DFT results

## K3H2F (space group Immm), at 1.5 GPa
DFT-r2SCAN results
lowest zone-center optical phonon frequency (negative if imaginary): 104.6 cm^-1